Task: estimate the HSE06 result for a configurationally random alloy of Sr0.65Ca0.35WO4 in I41/a.
Answer: E_c(k ≈ (0.36, 0.54, 0)) − E_VBM 6.14 eV

Q: What does HSE06 give for a configurationally random alloy of Ga0.745Al0.255As in F-43m?
A: The L-point conduction-band edge relative to the valence-band top is 1.96 eV and the band gap from the valence band maximum to the conduction band edge at X is 2.06 eV.

Q: What does HSE06 give for a configurationally random alloy of Cu2ZnSi0.625Sn0.375S4 in Pmn21?
A: The E_c(k ≈ (0, 0, 0.4)) − E_VBM is 2.33 eV.

Task: estimate the HSE06 result for a random alloy of V0.75Nb1.25O5 in C2/c.
Answer: E_c(k ≈ (0.9, 0, −0.2)) − E_VBM 3.32 eV, energy gap to the conduction band edge at the zone-boundary point k = (1, 0, 0) 3.35 eV, E_c(k ≈ (0, 0.55, 0)) − E_VBM 3.52 eV, energy gap to the conduction band edge at the zone-boundary point k = (0.5, 0.5, 0) 3.53 eV and E_c(k ≈ (0.1, 0.45, 0.04)) − E_VBM 3.53 eV

Q: What does HSE06 give for a random alloy of Sb1.5Bi0.5Se3 in Pnma?
A: The E_c(k ≈ (0.27, 0.29, 0)) − E_VBM is 1.61 eV, the E_c(k ≈ (0, 0.14, 0)) − E_VBM is 1.61 eV and the energy gap to the conduction band edge at the zone-boundary point k = (0.5, 0, 0) is 1.67 eV.

Q: What does HSE06 give for a configurationally random alloy of ZrTe0.75S2.25 in P21/m?
A: The E_c(k ≈ (0.11, 0, −0.3)) − E_VBM is 1.26 eV, the energy gap to the conduction band edge at the zone-boundary point k = (0.5, 0, 0) is 1.35 eV and the E_c(k ≈ (0.22, 0, −0.02)) − E_VBM is 1.48 eV.

Task: estimate the HSE06 result for a configurationally random alloy of Cu0.625Ag0.375AlTe2 in I-42d.
Answer: energy gap to the conduction band edge at the zone-boundary point k = (0.5, 0.5, 0) 2.42 eV and E_c(k ≈ (0.06, 0, 1)) − E_VBM 2.55 eV

Q: What does HSE06 give for a configurationally random alloy of Sc0.1In0.9NbO4 in P2/c?
A: The energy gap to the conduction band edge at the zone-boundary point k = (0, 0.5, 0) is 4.89 eV, the E_c(k ≈ (0.04, 0.5, −0.13)) − E_VBM is 4.90 eV, the E_c(k ≈ (0.23, 0, −0.4)) − E_VBM is 4.94 eV, the E_c(k ≈ (0.07, 0, −0.35)) − E_VBM is 5.00 eV, the E_c(k ≈ (0, 0.5, 0.33)) − E_VBM is 5.01 eV and the energy gap to the conduction band edge at the Γ point is 5.08 eV.

Task: estimate the HSE06 result for a random alloy of Ge0.933Zn0.067Te in R3m.
Answer: E_c(k ≈ (0.37, 0, 0.44)) − E_VBM 1.11 eV and energy gap to the conduction band edge at the zone-boundary point k = (0, 0, 1.5) 1.25 eV

Q: What does HSE06 give for a configurationally random alloy of Ba0.238Pb0.762TiO3 in P4mm?
A: The gaps to the conduction edge at other points (Z) is 3.24 eV.

Q: What does HSE06 give for a random alloy of In0.375Ga0.625Se in P-6m2?
A: The L-point conduction-band edge relative to the valence-band top is 1.96 eV.

Task: estimate the HSE06 result for a configurationally random alloy of Sr0.25Ba0.75Bi2Ta2O9 in I4/mmm (remark: The cell didn't keep the structure that is given, since the atoms of one kind of site moved 0.51 Å together, so its values are those of a distorted form).
Answer: energy gap to the conduction band edge at the zone-boundary point k = (0, 0, 1) 3.75 eV

Q: What does HSE06 give for a random alloy of ZnSn0.25Si0.75As2 in I-42d?
A: The E_c(k ≈ (0.06, 0, 1)) − E_VBM is 1.77 eV and the energy gap to the conduction band edge at the zone-boundary point k = (0.5, 0.5, 0) is 1.79 eV.

Task: estimate the HSE06 result for a random alloy of WS1.5Se0.5 in P63/mmc.
Answer: band gap from the valence band maximum to the conduction band edge at K 1.70 eV

Task: estimate the HSE06 result for a configurationally random alloy of Hf0.5Zr0.5O2 in Pbca.
Answer: E_c(k ≈ (0.37, 0, 0)) − E_VBM 5.61 eV

Q: What does HSE06 give for a configurationally random alloy of CuAlS1.5Se0.5 in I-42d?
A: The energy gap to the conduction band edge at the zone-boundary point k = (0, 0, 1) is 3.14 eV.

Task: estimate the HSE06 result for a configurationally random alloy of MgTaBiO6 in P42/mnm.
Answer: E_c(k ≈ (0.2, 0, 0)) − E_VBM 2.70 eV

Q: What does HSE06 give for a configurationally random alloy of CuAlTe1.5S0.5 in I-42d?
A: The E_c(k ≈ (0.06, 0, 1)) − E_VBM is 2.33 eV and the energy gap to the conduction band edge at the zone-boundary point k = (0.5, 0.5, 0) is 2.62 eV.

Q: What does HSE06 give for a configurationally random alloy of Mo0.111W0.889Se2 in P63/mmc?
A: The band gap from the valence band maximum to the conduction band edge at K is 1.71 eV.

Q: What does HSE06 give for a configurationally random alloy of Sc0.25Y0.75VO4 in I41/amd?
A: The E_c(k ≈ (0, 0, 0.19)) − E_VBM is 4.53 eV.

Q: What does HSE06 give for a configurationally random alloy of LiNb0.5Ta0.5O3 in R3c?
A: The E_c(k ≈ (0.23, 0.38, 1)) − E_VBM is 5.16 eV, the energy gap to the conduction band edge at the zone-boundary point k = (0, 0.5, 1) is 5.17 eV, the E_c(k ≈ (0, 0.12, 0.01)) − E_VBM is 5.17 eV, the E_c(k ≈ (0.26, 0.27, 0.64)) − E_VBM is 5.21 eV and the E_c(k ≈ (0.23, 0.13, 0.13)) − E_VBM is 5.29 eV.

Q: What does HSE06 give for a configurationally random alloy of LaLu0.375Sc0.625O3 in Pnma?
A: The E_c(k ≈ (0.05, 0.04, 0.25)) − E_VBM is 5.99 eV and the energy gap to the conduction band edge at the zone-boundary point k = (0.5, 0, 0.5) is 6.30 eV.

Task: estimate the HSE06 result for a random alloy of ZnGe0.357Si0.643As2 in I-42d.
Answer: energy gap to the conduction band edge at the zone-boundary point k = (0.5, 0.5, 0) 1.70 eV and E_c(k ≈ (0.07, 0, 1)) − E_VBM 1.77 eV

Task: estimate the HSE06 result for a configurationally random alloy of BaY0.5La1.5PdO5 in P4/mbm.
Answer: E_c(k ≈ (0.18, 0.18, 0.42)) − E_VBM 4.23 eV, E_c(k ≈ (0.32, 0.25, 0.5)) − E_VBM 4.26 eV, E_c(A) − E_VBM 4.30 eV, energy gap to the conduction band edge at the Γ point 4.38 eV and E_c(M) − E_VBM 4.42 eV

Task: estimate the HSE06 result for a configurationally random alloy of ZnSn0.375Ge0.625P2 in I-42d.
Answer: energy gap to the conduction band edge at the zone-boundary point k = (0.5, 0.5, 0) 1.91 eV and E_c(k ≈ (0, 0, 0.66)) − E_VBM 2.09 eV

Task: estimate the HSE06 result for a random alloy of CdGeAs0.208P1.792 in I-42d.
Answer: energy gap to the conduction band edge at the zone-boundary point k = (0.5, 0.5, 0) 1.89 eV

Task: estimate the HSE06 result for a random alloy of ZnSnSb0.5P1.5 in I-42d.
Answer: energy gap to the conduction band edge at the zone-boundary point k = (0.5, 0.5, 0) 1.38 eV, energy gap to the conduction band edge at the zone-boundary point k = (0, 0, 1) 1.60 eV and E_c(k ≈ (0, 0, 0.69)) − E_VBM 1.60 eV

Task: estimate the HSE06 result for a configurationally random alloy of YNb0.9Ta0.1O4 in C2/c.
Answer: E_c(k ≈ (0, 0.85, 0)) − E_VBM 5.28 eV, E_c(k ≈ (0.01, 0.11, 0.35)) − E_VBM 5.31 eV, E_c(k ≈ (0.77, 0, −0.37)) − E_VBM 5.49 eV and E_c(k ≈ (0.21, 1, −0.29)) − E_VBM 5.59 eV

Q: What does HSE06 give for a configurationally random alloy of ZnSnSb1.5P0.5 in I-42d?
A: The energy gap to the conduction band edge at the zone-boundary point k = (0.5, 0.5, 0) is 0.91 eV and the energy gap to the conduction band edge at the zone-boundary point k = (0, 0, 1) is 1.10 eV.

Q: What does HSE06 give for a configurationally random alloy of Zr0.75Hf0.25O2 in P21/c?
A: The E_c(k ≈ (0.45, 0, 0.14)) − E_VBM is 5.28 eV.

Q: What does HSE06 give for a configurationally random alloy of ScNb0.75Ta0.25O4 in P2/c?
A: The E_c(k ≈ (0.44, 0, 0.47)) − E_VBM is 5.29 eV, the E_c(k ≈ (0.33, 0, 0.37)) − E_VBM is 5.34 eV, the E_c(k ≈ (0.49, 0.5, 0.25)) − E_VBM is 5.40 eV, the E_c(k ≈ (0, 0.5, 0.33)) − E_VBM is 5.40 eV, the E_c(k ≈ (0.37, 0, 0.05)) − E_VBM is 5.52 eV and the E_c(k ≈ (0.49, 0.31, 0.03)) − E_VBM is 5.55 eV.

Q: What does HSE06 give for a configurationally random alloy of GaP0.745As0.255 in F-43m?
A: The L-point conduction-band edge relative to the valence-band top is 2.28 eV and the E_c(k ≈ (0.35, 0.35, 0.35)) − E_VBM is 2.48 eV.